Calculated properties

[LAK on r²SCAN+rVV10 geometries] HfS2 (P-3m1) with V replacing 4.17% of the Hf atoms, i.e. 6.2×10²⁰ V atoms per cm³, layered bulk, neutral dopants in a periodic supercell, undoped r2SCAN+rVV10 lattice parameters, without SOC (remark: not checked against measurements): conduction band velocity renormalization v/v_undoped at the nominal Fermi level for one electron per dopant (corrected for Brillouin-zone folding) = 0.94, unfolded conduction band (CB) weight at the Fermi level for an electron density equal to the dopant density = 72 %, vanadium admixture in the conduction band at the level reached if each dopant gave one electron = 13 %, conduction-band character from the original atom on the dopant site before substitution, at the one-electron-per-dopant Fermi level = 3.4 %
[r2SCAN meta-GGA] In-Ga-O in the amorphous phase (In:Ga at. ratio 3:1), In atom (bonded to 6 O; 2.80 Å from the defect) at interstitial H (charge -1; as a hydroxyl; nearest metals Ga at 2.3 Å, Ga at 2.4 Å, In at 2.8 Å, In at 3.0 Å and In at 3.1 Å) (remark: not checked against measurements; a learned potential made the glass; it may ionize in a larger cell; metals trap two of the electrons, and in HSE06 such forms are almost never as stable as charge +1; without the cell's charged background, about 0.2 eV higher per unit of positive charge; with the core hole its sign may differ): initial-state chemical shift of the In 1s binding energy from its mean in the defect-free film = -0.31 eV, initial-state contribution to the In 1s binding energy shift, referenced to the same atom with no defect present = 0.05 eV
[HSE06 ΔSCF] Si(111)–Si3N4 interface, N atom (bonded to 3 Si at 1.74 to 1.82 Å; 3.4 Å from the defect's centre; 0.7 Å into the amorphous Si3N4 from the interface) at an N vacancy (charge -1; 1.2 Å into the amorphous Si3N4 from the interface) in a stack (remark: atoms' shifts narrowly missed their lab check; one small model of the interface): N 1s CLS vs. mean BE inside defect-free a-Si3N4 = -1.04 eV
[r²SCAN molecular dynamics] WSe2, primary knock-on selenium atom, 2H polytype (3 W neighbours), 150-atom box at 0 K on the r2SCAN+rVV10 lattice, knock-on velocity parallel to [-0.18 -0.82 1 0.12], 50° from head-on at a bonded neighbour, clearing the W atom 4.1 Å ahead by 0.8 Å (remark: not checked against measurements): TDE for any surviving defect = 49.1 eV, displacement threshold T_d for generating any Frenkel pair = 49.1 eV
[HSE06 ΔSCF on r²SCAN+rVV10 geometries] OH-terminated m-HfO2(001) (7.6 bridging OH nm⁻²), Cl atom (bonded to B, and to Hf of the surface) of intact adsorbed BCl3, θ = 0.95 nm⁻² (remark: its lab check passed, but had no case like this): Cl 2p3/2 BE (vs. E_vac of the adsorbate-free surface, one-point calibration to experiment) = 204.40 eV
[rev-vdW-DF2//r²SCAN+rVV10] H-terminated Ge(111) (one H per surface Ge atom), etch step (*Ge)GeH3 + HF(g) + H2O(g) → *GeH + GeH3F(g) + H2O(g) (HF breaking the last Ge-Ge back bond, with H2O as the proton's relay), lateral cell size: 1.25 nm² (remark: r2SCAN+rVV10 missed its lab check on barriers): activation barrier relative to the adsorbed reactants = 1.42 eV, saddle-point energy relative to the separated-reactant asymptote = 0.74 eV, reverse barrier height measured from the adsorbed product state = 1.06 eV
[r²SCAN+rVV10] Hf(NEtMe)4 adsorbed on bare bixbyite In2O3(111), molecular adsorbate, areal density 0.56 nm⁻² (remark: not checked against measurements): binding energy to the surface (negative if bound) = -3.17 eV
[PBEsol on HSE06 geometries] zinc-blende GaP (F-43m), P on Ga's site, charge -1, spin 1/2, about C3v symmetry, nucleus: P with 3 P at 2.29 to 2.30 Å, part of the defect and with the most spin (remark: the isotropic part lacks core polarization; in a test radical the isotropic part was over 25% off the all-electron value): isotropic ³¹P hyperfine coupling constant = 1522 MHz, b(³¹P) (A∥ = a + 2b) = 85.4 MHz